First-principles data

cubic magnesium peroxide, +1% (110) biaxial strain, out-of-plane dimension fixed; DFT-LDA; average nearest-neighbor distance 1.674 Å; d_min(O–first shell) 1.479 Å; distance from O to its farthest first-shell neighbor 1.479 Å
MgHg2Zn3Se6 (P31m); PET-OMat-S+D3(BJ) (machine-learned potential); lowest q = 0 optical phonon frequency ν_opt (minus sign if imaginary) 29.68 1/cm
TiMoTe4 (P21/m), +3% biaxial strain in the (001) plane; PBE+D3(BJ); density of electronic states g(E) within roughly 0.4 eV on either side of the Fermi level 0.479 states/eV per atom; strain-induced change in total energy 15.75 meV/atom; half-trace of the in-plane stress tensor (compression negative) 3.426 GPa
Bi2 Fe1 O6 Sn1 (Cm); DFT (PBE) (remark: not the ground state); average Fe-site bond length (5 nearest neighbors) 2.120 Å